At the PBEsol+DMFT at 600 K level, CaMnSi (P4/nmm) (double counting: following, kelvin: 600) shows a magnetic-ion share of the DMFT DOS at the gap edge where that share is smaller (0 if gapless or if a wide band sets the gap) of 0.0 %.

According to DFT (r2SCAN), YFe4Si2 (Pnnm) has a magnetization M of 1.3 μ_B/atom.

At the DFT (r2SCAN) level, ScNi4In (F-43m) shows an E_form of -0.4 eV/atom.

When Bi2GeTe4 (R-3m) is measured, the band gap is 0.2 eV (0 K). According to r2SCAN+rVV10, Bi2GeTe4 (R-3m) has a calculated minimum direct band gap of 0.87 eV.

According to DFT (r2SCAN), Gd2Ru6Zn11 (R-3m) has a calculated energy band gap of 0.0 eV.

At the DFT (r2SCAN) level, GdY3Au4 (Im-3m) shows an E_form of -0.9 eV/atom.

At the DFT (r2SCAN) level, cesium silicofluoride (Fm-3m) shows a high-frequency dielectric constant ε∞ (r2SCAN) of 1.97.

At the PET-OMat corrected by r2SCAN, by classical dynamics level, NdCuW2O8 (P-1) shows a mean linear thermal expansion coefficient from 300 to 1200 K by molecular dynamics with a DFT-corrected potential of 7.8 ppm/K.

At the hybrid DFT (HSE06) level, Cs2Co2O5 (R-3m) shows an E_form of -1.1 eV/atom.

According to r2SCANh, Ba4HfTi3O12 (R3m) has an E_form of -3.5 eV/atom.

According to DFT (r2SCAN), Ni6BP2 (P-6) has an E_form of -0.4 eV/atom.

At the r2SCAN+U with independent particles and HSE06's gap, at long wavelengths level, Ca5Mn4O10 (C2) (gap: HSE06, wavelength: 589, thickness: 500) shows an independent-particle refractive index in the long-wavelength limit of 1.97 and a Δn(ω→0) in the IPA of 0.156.

At the DFT (r2SCAN) level, Ca4NiO5 (R-3m) shows a volume of 13 Å³/atom.

At the DFT (r2SCAN) level, zircon-type titanium orthosilicate shows a volume of 10 Å³/atom.

In the lab, Ti2O3 (corundum, R-3c) shows a band gap of 0.1 eV (approximate, low-temperature insulating phase). At the r2SCAN+U+rVV10 level, dititanium trioxide (I213) shows a calculated energy band gap of 0.7 eV.

At the r2SCAN+rVV10 level, Ra2BaTeS2 (P-3m1) shows a magnetization M of 0.0 μ_B/atom.

According to hybrid DFT (HSE06), ZrICl (R3m) has a calculated minimum direct band gap of 1.90 eV.

According to hybrid DFT (HSE06), LiTl2LuCl6 (Fm-3m) has a calculated energy band gap of 5.4 eV.

According to HSEsol, CuPS (Imm2) has a calculated energy band gap of 0.9 eV.

According to DFT (r2SCAN), NpTe2 (Immm) has a volume of 33 Å³/atom.

At the DFT (PBE) level, Co2Rh4ZnGa (R-3m) shows a calculated energy band gap of 0.0 eV.

According to DFT (r2SCAN), Cu2ZrCl6 (R-3) has a magnetization M of 0.0 μ_B/atom.

At the DFT (r2SCAN) level, SnSb3 (P-4m2) shows a magnetization M of 0.0 μ_B/atom.

At the hybrid DFT (HSE06) level, BiBS3 (P63) shows a calculated minimum direct band gap of 2.47 eV.

At the r2SCANh level, Li7N2Cl (R-3m) shows a volume of 12 Å³/atom.

According to r2SCAN+U, Sr2V3O8(OH) (P21/m) has a magnetization M of 0.0 μ_B/atom.

According to GW (G₀W₀@r2SCAN), tripotassium phosphide (P63/mmc) has a calculated energy band gap of 1.1 eV.

According to vdW-DF-cx, Tl3TaS4 (I-43m) has a magnetization M of 0.0 μ_B/atom.

According to r2SCAN with independent particles and HSE06's gap, at long wavelengths, Ag2PdCl5 (P-1) (gap: HSE06, wavelength: 589, thickness: 500) has an independent-particle refractive index in the long-wavelength limit of 4.17 and a Δn(ω→0) in the IPA of 3.953.

At the r2SCAN+rVV10 level, ThBi2 (P4/nmm) shows an E_form of -0.7 eV/atom.

According to DFT (r2SCAN), LiCuRu2O6 (Immm) has an E_form of -1.2 eV/atom.

According to r2SCANh, CuB4S2 (F23) has a calculated minimum direct band gap of 2.72 eV, a mass density of 3.10 g/cm³ and an energy above the convex hull of competing phases of -13 meV atom⁻¹.